First-principles data

RuAl (ruthenium aluminide) (space group Pm-3m, no. 221), Ti_Al + C_i defect complex, CsCl structure type, 108 lattice sites, pair separation 1.98 Å, no common host nearest neighbours, C with 1 Al and 4 Ru nearest neighbours
functional: PBEsol on rescaled r2SCAN geometries
remark: not checked against measurements
E_bind (> 0 attractive, < 0 repulsive): 0.083 eV

Cu (space group Fm-3m), Zr-F pair (Zr on Cu's site and F on Cu's site), 108-site supercell, 2.05 Å apart, on lattice sites 2.53 Å apart, sharing 4 host neighbours
functional: RPBE on rescaled r2SCAN geometries
remark: the same calculation in r2SCAN missed its lab check on indium's pairs in Cu and Ag; the interaction reaches far, so further shells and periodic images may matter
E_bind (> 0 attractive, < 0 repulsive): 0.935 eV

one V atom on free-standing monolayer 1H-WS2 with a vacancy of one W and three of its S neighbours (cut from the upper face)
functional: r2SCAN+rVV10
remark: this method missed its lab check
E_ads at the most favorable site, referenced to the isolated atom, positive for binding: 6.49 eV
ΔE at the most stable site vs. bulk V: -1.58 eV
energy at the most stable site relative to an adatom on the pristine sheet: -4.55 eV

Ru (space group P63/mmc, no. 194), F-O complex (off-center substitutional F at the Ru site, interstitial O), pair at 3.32 Å in a cell of 96 lattice sites, no bridging host atoms, 3 Ru in the first shell of F, 4 in that of O
functional: PBEsol on rescaled r2SCAN geometries
remark: not checked against measurements; may include binding to the vacancy beside F; the interaction reaches far, so further shells and periodic images may matter
E_bind (> 0 attractive, < 0 repulsive): 0.133 eV

Mo (molybdenum) (space group Im-3m, no. 229), Mn_Mo + O_i defect complex, 108-site supercell, pair distance 1.88 Å, no shared host neighbors, O coordinated to 5 Mo
functional: r²SCAN
remark: not checked against measurements; the functionals find different magnetic states; this functional magnetizes the host in some of these cells, perhaps spuriously
E_bind (> 0 attractive, < 0 repulsive): 0.867 eV

Rh (single atom) / free-standing pristine 1L 1T-PtSe2
functional: RPBE on r2SCAN+rVV10 geometries
remark: the same calculation in r2SCAN+rVV10 missed its lab check; may not be converged; at its deepest site the atom has taken the place of one Pt, which it pushed off
E_ads at the most favorable site, referenced to the isolated atom, positive for binding: 2.81 eV

NiSi (space group Pnma), Al-C pair (Al on Si's site and C off-centre on a vacant Ni site), MnP type structure, 96-site supercell, 2.02 Å apart, on lattice sites 2.26 Å apart, sharing 1 host neighbour, C beside 3 Si and 1 Ni
functional: r²SCAN
remark: not checked against measurements; may include binding to the vacancy beside C; the interaction reaches far, so further shells and periodic images may matter
E_bind (> 0 attractive, < 0 repulsive): 0.242 eV

one Pd atom on free-standing monolayer 1H-MoS2 with two S vacancies, one in each face and as close as they can be, at 4% biaxial tension
functional: HSE06+rVV10 on r2SCAN+rVV10 geometries
remark: the same calculation in r2SCAN+rVV10 missed its lab check
E_ads at the most favorable site, referenced to the isolated atom, positive for binding: 4.26 eV
relative energy of the permeation transition state (reference: isolated atom): -3.32 eV
energy at the most stable site relative to an adatom on the pristine sheet: -1.88 eV
transition-state energy for passing through the sheet, relative to an adatom on the pristine sheet: -0.94 eV

one B atom on a free-standing trigonal-prismatic (1H) MoS2 monolayer with one upper-plane S atom exchanged for O
functional: r2SCAN+rVV10
remark: barely checked against measurements; a lower state that displaces an atom of the sheet isn't counted
adsorption energy E_ads at the most favourable site (referenced to the free atom, positive means bound): 3.08 eV
energy relative to an adatom on the pristine sheet, at its deepest site: -0.29 eV

individual P atom on a defect-free, free-standing trigonal prismatic (1H) MoS2 monolayer
functional: RPBE-D3(0) on r2SCAN+rVV10 geometries
remark: barely checked against measurements; a lower state that displaces an atom of the sheet isn't counted
adsorption energy E_ads at the most favourable site (referenced to the free atom, positive means bound): 0.87 eV

one Br atom on free-standing graphene with a divacancy
functional: r2SCAN+rVV10
remark: barely checked against measurements
adsorption energy E_ads at the most favourable site (referenced to the free atom, positive means bound): 1.04 eV
formation energy at the deepest site with ½ Br2 as reference: 0.11 eV
energy relative to an adatom on the pristine sheet, at its deepest site: -0.30 eV

Al (aluminum) (space group Fm-3m, no. 225), Mn_Al + N_i defect complex, 4.33 Å pair in a 108-site cell, 1 host atom common to both first shells, N–Al coordination number 4
functional: PBEsol on rescaled r2SCAN geometries
remark: not checked against measurements; may not be converged with the k-mesh
E_bind (> 0 attractive, < 0 repulsive): 0.067 eV

CuAl2 (copper dialuminide) (space group I4/mcm, no. 140), Si_Cu + O_i defect complex, θ phase, supercell of 96 sites, pair separation 3.82 Å, 1 common host neighbour, O coordinated by 4 Al
functional: PBEsol on rescaled r2SCAN geometries
remark: not checked against measurements; the lone Si has another site of nearly the same energy
E_bind (> 0 attractive, < 0 repulsive): -0.071 eV

one Pb atom on free-standing monolayer 1H-MoTe2 with O in place of one Te of the upper face
functional: r2SCAN+rVV10
remark: this method missed its lab check
E_ads at the most favorable site, referenced to the isolated atom, positive for binding: 1.47 eV
ΔE at the most stable site vs. bulk Pb: 1.63 eV
energy at the most stable site relative to an adatom on the pristine sheet: -0.34 eV

one Si atom on free-standing monolayer 1H-WS2 with a double S vacancy spanning both faces at minimum separation
functional: r2SCAN+rVV10
remark: barely checked against measurements
adsorption energy E_ads at the most favourable site (referenced to the free atom, positive means bound): 3.82 eV
energy relative to an adatom on the pristine sheet, at its deepest site: -2.50 eV

Ir (iridium) (space group Fm-3m, no. 225), Mn_Ir–Mn_Ir defect pair, 108-site supercell, pair separation 4.72 Å, ideal site separation 4.72 Å, 2 common host neighbors, antiparallel spins
functional: r²SCAN
remark: this method missed its lab check on indium's pairs in Cu and Ag
E_bind (> 0 attractive, < 0 repulsive): -0.017 eV